At the HSE06 hybrid DFT level, the H interstitial near the Al2O3/4H-SiC(0001) interface (2.5 Å into the 4H-SiC from interface 2, the C face, (000-1), of 4H-SiC against Al2O3, bonded to 1 C + 1 Si at charge +1, bonded to 1 C at charge -1) (remark: one site in one model; a metastable level; this method missed its lab check) shows a thermodynamic transition level ε(+1/0) relative to the 4H-SiC valence band maximum of 2.00 eV, a +1/0 transition level below the CBM of 4H-SiC of 1.14 eV, a +1/0 CTL referenced to the VBM of amorphous Al2O3 of 4.49 eV, a thermodynamic transition level (+1/0), energy below the conduction band minimum of amorphous Al2O3 of 0.94 eV, a thermodynamic transition level ε(0/-1) relative to the 4H-SiC valence band maximum of 1.81 eV and a 0/-1 transition level below the CBM of 4H-SiC of 1.33 eV.

At the r2SCAN meta-GGA level, the H interstitial near the SiO2/4H-SiC(11-20) interface (4.3 Å into the amorphous SiO2 from interface 1, bonded to 1 O at charge +1, bonded to 1 Si at charge -1) (remark: one site in one model; not converged with the cell's size; the same calculation in HSE06 missed its lab check) shows a thermodynamic transition level ε(+1/-1) relative to the 4H-SiC valence band maximum of 1.88 eV.